{"formula": "Co1 H6 K2 Zn1", "sg": "P-3m1", "xc": "DFT-r2SCAN", "ρ [g/cm^3]": 2.710, "average distance from each atom to its closest neighbor [Å]": 1.892, "unit-cell edge length a [Å]": 5.673, "c lattice constant [Å]": 4.585, "mean Zn-site bond distance (CN = 6) [Å]": 1.887}
{"formula": "Pt1 S2 Se2 V1", "sg": "Pm", "xc": "HSE06+D3(BJ)", "magnetization M [Bohr magnetons per atom]": 0.2}
{"formula": "Bi2 Cd1 Hf6", "sg": "P-62m", "xc": "SevenNet-l3i5 (machine-learned potential)", "remark": "doubtful: it relaxed to a cell whose proportions differ from the given one's by over 8%", "lowest ω_opt(Γ) (< 0 if imaginary) [1/cm]": 51.03}
{"formula": "Al1 Ba2 Bi1 O6", "sg": "Fm-3m", "xc": "r2SCAN+rVV10", "V/N [Å3/atom]": 13}
{"formula": "Ba6 Mo1 O12 W1", "sg": "R-3", "xc": "TASK", "electron effective mass [mₑ]": 2.11}
{"formula": "Ti2Ni2In", "sg": "P4/mbm", "xc": "DFT-PBEsol", "formation energy [eV per atom]": -0.5}
{"formula": "Ni1 Rh1 Ru4", "sg": "P3m1", "case": "5 GPa", "xc": "DFT-HSE06", "calculated E_g [eV]": 0.0}
{"formula": "SrPdIn", "sg": "P-62m", "xc": "DFT-r2SCAN", "remark": "doubtful", "electronic density of states near the Fermi level (within about 0.2 eV) [states/eV per atom]": 0.510}